CoZrHfSi2 in #119 by r2SCAN => B_0 142 GPa
ordered Sn1.5Ge1.5C in #160 by r2SCAN => average DOS within approximately ±0.2 eV of the Fermi level 0.301 states/eV per atom
Zn2RuTi3 in #123, [001] axis strained by +3%, remaining dimensions unchanged by MACE-MPA-0 (machine-learned potential) => strain energy E_s 6.768 meV/atom, longitudinal stress in uniaxial tension (+) or compression (−) 4.527 GPa
Co4NiV3Si4 in #6 by PET-OMat-S (machine-learned potential) => softest optical mode frequency at q = 0 (negative if unstable) 121.6 cm⁻¹
GaIn2P2As in #71 by PBEsol => heat of formation -0.02 eV atom⁻¹
C6H2Br2N2O in #19, under an applied pressure of 2 GPa by HSE12s => computed lowest direct bandgap 2.599 eV, harmonic mean of the directional hole effective masses 4.483 mₑ
ZnNi9As2 in #123 by PBEsol+DMFT => largest persistent d-electron local moment in the paramagnet 0.202 Bohr magnetons, max. d-shell μ_inst 1.009 Bohr magnetons, quasiparticle mass renormalization 1.703
ZnPbTe2 in #166, under an applied pressure of 1.5 GPa by PET-OMat-S (machine-learned potential) => volume 28.4 Å3/atom